Computed values

1. KLaTi2O6 in Cm, No. 8, Hf_Ti (site 2 of 2), site fraction 1/6: PBE lattice constant a 5.633 Å, lattice parameter b 5.619 Å, c-axis lattice parameter 7.981 Å, mean dopant–neighbour distance over the 6 closest atoms 2.078 Å, ΔV/V (per-atom volumes) 2.752 %